Compound  Symmetry  Case  Theory  Remark  Energy of substitution [eV]
SnSi4CGe4  I-4m2, #119  substitutional B impurity at the C site, 1 out of 5  SevenNet-l3i5 (machine-learned potential)  -  -1.28
monoclinic WO3  P21/c  Se substituting for W (site 2 of 2), 1 in 8  r2SCAN+rVV10  -  8.85
wolframite-type GaTaO4  -  substitutional Rh impurity at the Ta site, 1 out of 4  HSE06  -  9.46
HfTiMoSi6  P2, #3  substitutional Ag impurity at the Ti site, 1 out of 4  optPBE-vdW  doubtful: it includes the strain energy of another functional's geometry  3.68
Ag7Al  Fm-3m, #225  substitutional Sn impurity at the Al site, 1 out of 4  MS-PBEl  doubtful: it includes the strain energy of another functional's geometry  0.25
WV2IrO8  Imm2  Mo substituting for V (site 2 of 2), 1 in 6  BLYP  doubtful: it includes the strain energy of another functional's geometry  1.88
A15 V3Pt  Pm-3n  Pb substituting for V, 1 in 24  r2SCAN+SOC  -  2.28
SrAgCuSi2  I-4m2, #119  substitutional Pt impurity at the Ag site, 1 out of 5  SevenNet-0 (machine-learned potential)  -  -1.72
Hf2CrN3  P-3m1, #164  substitutional Al impurity at the Cr site, 1 out of 8  PBEsol  -  -0.89
AgZn2GaSe4  Pm, #6  substitutional P impurity at the Se site (next to 1 Ga and 3 Zn), 1 out of 16  r2SCAN+SOC  doubtful: it includes the strain energy of another functional's geometry  1.04
Sr2SnO4  Cmce, #64  substitutional W impurity at the Sr site, 1 out of 8  HSE06  doubtful: it includes the strain energy of another functional's geometry  6.43
C11b Cr2Al  -  substitutional Ir impurity at the Al site, 1 out of 9  LDA  doubtful: it includes the strain energy of another functional's geometry  0.41
La2Ag3InAl4  P-4m2, #115  substitutional Mg impurity at the Ag site (5-fold site), 1 out of 12  MACE-MPA-0 (machine-learned potential)  -  0.81
TiCuAl2  R-3m, #166  substitutional Zn impurity at the Cu site (next to 6 Cu and 6 Ti), 1 out of 8  SG4  doubtful: it includes the strain energy of another functional's geometry  -0.28
lithium niobite (LiNbO2)  -  substitutional Na impurity at the Li site, 1 out of 8  MS2  doubtful: it includes the strain energy of another functional's geometry  0.97
Sr2Cu2Zn  C2/m, #12  substitutional Li impurity at the Cu site, 1 out of 14  SOGGA  doubtful: it includes the strain energy of another functional's geometry  0.11
CaLa2CSn  P2/m, #10  substitutional Si impurity at the Sn site, 1 out of 6  r2SCAN+SOC  doubtful: it includes the strain energy of another functional's geometry  1.16
In2Ga6As5Sb3  P3m1, #156  substitutional P impurity at the As site (site 3 of 5), 1 out of 15  r2SCAN+D3(BJ)  doubtful: it includes the strain energy of another functional's geometry  0.06
RaIn2P2  P6_3/mmc, #194  substitutional Ga impurity at the In site, 1 out of 12  r2SCAN  doubtful  0.22
α-PbO2  -  substitutional S impurity at the O site, 1 out of 16  LDA  doubtful: it includes the strain energy of another functional's geometry  2.76
Sc3NiGa3Ge2  P31m, #157  substitutional Si impurity at the Ge site, 1 out of 6  r2SCAN+rVV10  -  0.07
CsRb3K2As2  P3m1  Sr substituting for Cs, 1 in 4  MS1  doubtful: it includes the strain energy of another functional's geometry  -0.16
CoNi6Cu  P4/mmm  Pd substituting for Ni (next to 4 Co and 8 Ni), 1 in 24  r2SCAN  -  0.35
V12AuSi3  Pmmm, #47  substitutional Ta impurity at the vanadium site (site 4 of 5), 1 out of 24  r2SCAN  -  0.36